Simulation summary

With AM05, we obtain for a Pb_Sc center in NiAs-type ScTe (space group P63/mmc, hexagonal) (sublattice concentration 1/24) (remark: doubtful: it includes the strain energy of another functional's geometry) a substitution energy of 2.7 eV.

With PBEsol, we obtain for trigonal Ta3MoGa2C2 (space group P3m1, trigonal) an energy of formation of -0.5 eV/atom.

With PBEsol, we obtain for Fe substituting for Nb in Nb (space group Im-3m) (1 in 32) a substitution energy of 0.1 eV.

Calculations on the (10-10) surface of BaCoO2 (space group P3121) (6.6 Å film) with GAM (remark: doubtful: it includes the strain energy of another functional's geometry) yield a surface energy of 0.6 J/m2.